DFT results

tetragonal NiCoFe6 (P4/mmm)
functional: GGA-PBEsol
alloy formation enthalpy from the Fm-3m parent compounds Fe3Co and Fe3Ni: -3.301 meV/atom